Calculated properties

on Ir(100), the step Ir(cyclo-CCHCHCHCH)(C₂H₄)₂(a) → Ir(C₂H₄)₂(a) + cyclo-CCHCHCHCH(a) / harmonic transition-state theory on optB88-vdW//rev-vdW-DF2 (remark: the same calculation in rev-vdW-DF2 missed its lab check on barriers; an adsorbate's ring lies on the surface, and has nearly left its metal) / log₁₀ of the forward rate constant kf (s⁻¹) at 200 °C 8.0 / log₁₀ of the forward rate constant kf (s⁻¹) at 300 °C 8.9 / log₁₀ of the forward rate constant kf (s⁻¹) at 400 °C 9.5
reaction Ru(Me-amd)2(CO)2* → Ru(Me-amd)2(CO)* + CO* on Ru(0001) precovered with 10.1 H per nm², 1.59 nm² cell, Me-amd: N,N'-dimethylacetamidinate / harmonic transition-state theory on RPBE//rev-vdW-DF2 (remark: the search may have missed a lower arrangement of the layer; may be too fast, as any rise to the separated fragments isn't counted; the reactant is unbound in this method, so this means little) / log₁₀ of the forward rate constant kf (s⁻¹) at 200 °C 8.7 / log₁₀ of the forward rate constant kf (s⁻¹) at 300 °C 9.5 / log₁₀ of the forward rate constant kf (s⁻¹) at 400 °C 10.1
the reaction Rh(EtCp)(chd)* → Rh(cyclo[CH2CHCHCHCHCH])(EtCp)* + H* on Rh(211), chd: 1,3-cyclohexadiene / harmonic transition-state theory on optB88-vdW//rev-vdW-DF2 (remark: the same calculation in rev-vdW-DF2 missed its lab check on barriers; an adsorbate's ring lies on the surface, and has nearly left its metal; further bonds break past the saddle) / log₁₀ of the forward rate constant kf (s⁻¹) at 200 °C 7.9 / log₁₀ of the forward rate constant kf (s⁻¹) at 300 °C 8.8 / log₁₀ of the forward rate constant kf (s⁻¹) at 400 °C 9.5